DD-PBE0 on HSE06 geometries gives substitutional In on the Hf site in m-HfO2 (charge 0, spin 1/2, about C1 symmetry, nucleus: Hf with 7 O at 2.07 to 2.18 Å, 2.07 Å from the atom with the most spin) (remark: a lower, rearranged state exists; the isotropic part lacks core polarization) an isotropic ¹⁷⁷Hf hyperfine coupling a of -21.5 MHz and an axial ¹⁷⁷Hf hyperfine coupling b (A∥ = a + 2b) of 0.72 MHz.